{"compound": "211 MAX phase Ti2AlC", "system": "-2% strain applied along the [0001] axis", "method": "GGA-PBEsol", "mean atomic volume [Å³/atom]": 13.4}
{"compound": "In3Al2P3As2", "space_group": "R3m", "method": "PET-OMAD-S (machine-learned potential)", "lowest Γ-point phonon frequency excluding acoustic modes (imaginary reported as negative) [1/cm]": 36.25}
{"compound": "Al2 In2 P1 Sb3", "space_group": "P-4m2", "method": "r²SCAN", "theoretical energy band gap [eV]": 0.80}
{"compound": "Fe2 Mn5 Pt7", "space_group": "P4/mmm", "method": "r²SCAN", "remark": "not the ground state", "mean density of states in a window of roughly ±0.4 eV centred on EF [states/eV per atom]": 0.495, "spin polarization ratio near the Fermi energy [%]": -47.58, "largest single-site spin moment (m_max) [μ_B]": 4.189}